## Ba1 Cu1 Ga6 (P4/mmm, no. 123)
r2SCAN results
density of states at the Fermi energy: 0.24 per eV per atom

## Se8 Sn3 Te1 (R-3m, no. 166)
r2SCAN+rVV10 results
wavelength of the reflectance dip: 670 nm
reflectance at the dip: 34 %

## Ga3 Ge1 Mn4 Ni8 (R-3m, no. 166)
r2SCAN results
n(Mn 3d) per atom summed over filled states: 5.6
occupied Mn 3d band center relative to the Fermi level: -3.03 eV
n(Ni 3d) per atom summed over filled states: 8.9
occupied Ni 3d band center relative to the Fermi level: -2.37 eV
n(Ga 4s) per atom summed over filled states: 1.3
occupied Ga 4s band center relative to the Fermi level: -7.88 eV

## Ag2 In3 Sr2 (C2/m, no. 12)
r2SCAN results
wavelength of the reflectance dip: 400 nm
reflectance at the dip: 55 %

## F1 Np1 O1 (Pmmn, no. 59)
r2SCAN shifted to the HSE06 gap results
n (E ∥ a, λ = 589 nm): 2.24
refractive index at 589 nm for light polarized along b: 2.20
refractive index nc at 589 nm: 2.09

## O1 Sb3 Sr4 Tl1 (I4/mcm, no. 140)
r2SCAN+rVV10 results
Fermi-level DOS including spin-orbit effects: 0.08 per eV per atom

## Ti5O (C2/c)
r2SCAN results
average Bader volume per Ti atom: 15.9 Å^3
average Bader volume per O atom: 9.5 Å^3

## Ir1 Ti1 Zn2 (P21/m, no. 11)
r2SCAN results
volume: 14.3 Å³/atom

## Co(C2H8N2)(C2O4) (P-1, no. 2)
r2SCAN+rVV10 results
B/G ratio: 2.36
longitudinal speed of sound: 5.12 km s⁻¹
transverse acoustic velocity: 2.67 km s⁻¹
mean sound speed: 2.98 km s⁻¹
TD: 437 K
amorphous limit of the lattice thermal conductivity: 1.4 W/(m·K)

## Ge1 Hf1 Ti1 (I4/mmm, no. 139)
r2SCAN results
absolute local spin moment on Ti including SOC: 0.67 μB

## Pt4Cu (R-3m)
r2SCAN results
plasma energy ħω_p: 7.27 eV
rms band velocity at the Fermi level: 4.91 ×10⁵ m/s
ρ0 × λ: 5.45 ×10⁻¹⁶ Ω m²
min. plasma freq.: 5.69 eV
maximum plasma frequency: 7.95 eV
best-axis ρλ: 4.52 ×10⁻¹⁶ Ω m²

## Zr2TaGa2 (P4/mbm)
r2SCAN results
average Bader volume per Zr atom: 15.2 Å^3
average Bader volume per Ta atom: 22.5 Å^3
average Bader volume per Ga atom: 20.2 Å^3